First-principles data

Formula & Space group & System & Functional & Remark & Result \\
\hline
corundum (Al$_{2}$O$_{3}$) & - & Pt in an interstitial position, net spin moment: 1 μB for charge -1, 0 μB for charge -2, metastable defect configuration for charge -1 & HSE06 + one-dimensional multiphonon theory & one charge is never the lowest (negative U); one vibration describes it poorly; depends on where the coupling is taken; such values missed their lab check badly, and real capture can be far faster & electron capture cross section by direct multiphonon emission at 300 K for the defect in charge state -1 7e-19 cm²; electron capture cross section by direct multiphonon emission at 150 K for the defect in charge state -1 9.1e-20 cm²; electron capture cross section by direct multiphonon emission at 450 K for the defect in charge state -1 2.7e-18 cm²; electron capture coefficient C$_{n}$ at 300 K by direct multiphonon capture, initial charge state -1 1.3e-11 cm³/s; local Arrhenius activation energy of the electron-capture cross-section σ$_{n}$ at about 300 K, trap charge -1 before capture 0.08 eV \\
4H-SiC & P63mc & Si on C's site next to interstitial H, on the hexagonal site of C, net spin 0 μB at charge +1 and 1 μB at charge 0, in a metastable form at charge +1 & r²SCAN + one-dimensional multiphonon theory with HSE06 coupling & one charge is never the lowest (negative U); one vibration describes it poorly; from an extrapolated curve; near or past the s-wave limit, so it only shows fast capture; such values missed their lab check badly, and real capture can be far faster & electron capture cross section by direct multiphonon emission at 300 K for the defect in charge state +1 9.3e-14 cm² \\
monoclinic Ga$_{2}$O$_{3}$ & - & Au on the Ga site, at the Ga site with 6 O neighbors (average distance 2.00 Å), spin moment 1 μB in the +1 charge state and 0 μB in the 0 charge state & HSE06 + one-dimensional multiphonon theory & the host also self-traps holes; from an extrapolated curve; depends on where the coupling is taken; such values missed their lab check badly, and real capture can be far faster & hole capture cross section by direct multiphonon emission at 300 K for the defect in charge state 0 4.4e-17 cm²; hole capture cross section by direct multiphonon emission at 150 K for the defect in charge state 0 2.2e-17 cm²; hole capture cross section by direct multiphonon emission at 450 K for the defect in charge state 0 9.7e-17 cm²; hole capture coefficient C$_{p}$ at 300 K by direct multiphonon capture, initial charge state 0 2.7e-10 cm³/s; local Arrhenius activation energy of the cross-section for capturing a hole at charge 0, near 300 K 0.04 eV \\
monoclinic HfO$_{2}$ & P2$_{1}$/c, No. 14 & complex of H in an interstitial position and Nb on the Hf site, net spin moment: 0 μB for charge +2, 1 μB for charge +1, metastable defect configuration for charge +1 & r²SCAN + one-dimensional multiphonon theory with HSE06 coupling & the pair isn't bound at some charges; other routes probably dominate; such values missed their lab check badly, and real capture can be far faster & electron capture cross section by direct multiphonon emission at 300 K for the defect in charge state +2 6.8e-16 cm² \\
beta-Si$_{3}$N$_{4}$ & - & complex of O in an interstitial position and O in an interstitial position, total spin moment of 1 μB in the -1 charge state and 0 μB in the -2 charge state & HSE06 + one-dimensional multiphonon theory & from an extrapolated curve; other routes probably dominate; such values missed their lab check badly, and real capture can be far faster & hole capture cross section by direct multiphonon emission at 300 K for the defect in charge state -2 3.1e-15 cm²; hole capture cross section by direct multiphonon emission at 150 K for the defect in charge state -2 3.6e-15 cm²; hole capture cross section by direct multiphonon emission at 450 K for the defect in charge state -2 3.7e-15 cm²; hole capture coefficient C$_{p}$ at 300 K by direct multiphonon capture, initial charge state -2 3.6e-08 cm³/s; local Arrhenius activation energy of the cross-section for capturing a hole at charge -2, near 300 K 0.01 eV \\
GaN & - & complex of Sn on the Ga site and Fe on the Ga site, net spin moment: 5 μB for charge +1, 4 μB for charge 0, metastable defect configuration for charge 0 & DD-r²SCAN + one-dimensional multiphonon theory with HSE06 coupling & other routes probably dominate; such values missed their lab check badly, and real capture can be far faster & electron capture cross section by direct multiphonon emission at 300 K for the defect in charge state +1 2e-16 cm² \\
ordered Hf$_{0.5}$Zr$_{0.5}$O$_{2}$ & Pc, No. 7 & interstitial O, total spin moment of 1 μB in the -1 charge state and 0 μB in the -2 charge state & HISS + one-dimensional multiphonon theory with HSE06 coupling & one charge is never the lowest (negative U); the host also self-traps holes; from an extrapolated curve; near or past the s-wave limit, so it only shows fast capture; depends on where the coupling is taken; such values missed their lab check badly, and real capture can be far faster & hole capture cross section by direct multiphonon emission at 300 K for the defect in charge state -2 2.4e-14 cm² \\
Si & - & complex of a substitutional Sb atom and a substitutional Bi atom, total spin moment of 1 μB in the +1 charge state and 0 μB in the 0 charge state & HISS + one-dimensional multiphonon theory with HSE06 coupling & it has rearranged away from the named sites; the pair isn't bound at some charges; one vibration describes it poorly; from an extrapolated curve; near or past the s-wave limit, so it only shows fast capture; such values missed their lab check badly, and real capture can be far faster & electron capture cross section by direct multiphonon emission at 300 K for the defect in charge state +1 3.1e-12 cm² \\
AlN & - & complex of a missing N atom and Si on the Al site, total spin moment of 0 μB in the -2 charge state and 1 μB in the -3 charge state & DD-r²SCAN + one-dimensional multiphonon theory with HSE06 coupling & one charge is never the lowest (negative U); one vibration describes it poorly; such values missed their lab check badly, and real capture can be far faster & electron capture cross section by direct multiphonon emission at 300 K for the defect in charge state -2 1.3e-19 cm² \\
cubic diamond (C) & - & substitutional Se atom, net spin moment: 1 μB for charge -1, 0 μB for charge -2, metastable defect configuration for charge -1 & DD-r²SCAN + one-dimensional multiphonon theory with HSE06 coupling & such values missed their lab check badly, and real capture can be far faster & electron capture cross section by direct multiphonon emission at 300 K for the defect in charge state -1 9.4e-18 cm² \\
anatase TiO$_{2}$ & - & missing Ti atom, net spin moment: 1 μB for charge -1, 0 μB for charge -2, metastable defect configuration for charge -2 & DD-r²SCAN + one-dimensional multiphonon theory with HSE06 coupling & one charge is never the lowest (negative U); the host also self-traps holes; from an extrapolated curve; other routes probably dominate; such values missed their lab check badly, and real capture can be far faster & hole capture cross section by direct multiphonon emission at 300 K for the defect in charge state -2 2.3e-16 cm² \\